DFT results

crystal & symmetry & functional & result & lab value \\
\hline
TlF3 & Pnma & r²SCAN & theoretical density 8.66 g/cm3; energy relative to competing phases -223 meV per atom; cohesive energy (E$_{coh}$) 3.19 eV per atom & density = 8.65 g/cm³ (298 K) \\
Zr$_2$CN & P4/nmm & r²SCAN & theoretical density 6.88 g/cm3; energy relative to competing phases 21 meV per atom; cohesive energy (E$_{coh}$) 7.46 eV per atom; total DOS at the Fermi energy 0.18 per eV per atom & - \\